Task: estimate the HSE06 hybrid DFT result for a complex of substitutional Cl on the C site and substitutional vanadium on the Si site in 4H-silicon carbide (space group P6₃mc) (in its lowest form at each charge) (remark: not checked against measurements).
Answer: transition level above valence band (+3/+2) 0.69 eV, pressure coefficient of the transition level's height above the valence band (+3/+2) 7 meV/GPa and pressure coefficient of the transition level's depth below the conduction band (+3/+2) -5 meV/GPa

Task: estimate the HSE06 hybrid DFT result for the Ga–N complex (Ga_{Hf}–N_{O}) in HfZrO₄ (HZO) (space group Pc) (an ordered alloy, in its lowest form at each charge) (remark: its two charges lie on unlike sites or axes; not checked against measurements).
Answer: transition level above valence band (+2/+1) 2.02 eV, pressure coefficient of the transition level's height above the valence band (+2/+1) 0 meV/GPa and pressure coefficient of the transition level's depth below the conduction band (+2/+1) 11 meV/GPa